First-principles data

Within hybrid DFT (HSE06), an added F atom (bonded to 2 Al at 1.80 to 1.88 Å with an angle of 135°; 0.9 Å into the amorphous Al2O3 from the interface) at an O vacancy with added F (charge +1; 0.9 Å into the amorphous Al2O3 from the interface) in a stack of Al2O3 on As-terminated In0.5Ga0.5As(001) (remark: one small model of the interface; the alloy is an ordered stand-in) is found to have an intrinsic-atomic-orbital (IAO) charge of F (ground state) of -0.49 e. An added F atom (bonded to 1 Ge at 1.73 Å; 2.5 Å into the amorphous GeO2 from the interface) at a Ge dangling bond (backed by two O and one Ge) with added F (charge 0; 1.7 Å into the amorphous GeO2 from the interface) in a stack of GeO2/Ge(001) (model 2) was studied in hybrid DFT (HSE06) (remark: one small model of the interface), where its intrinsic-atomic-orbital (IAO) charge of F (ground state) equals -0.51 e.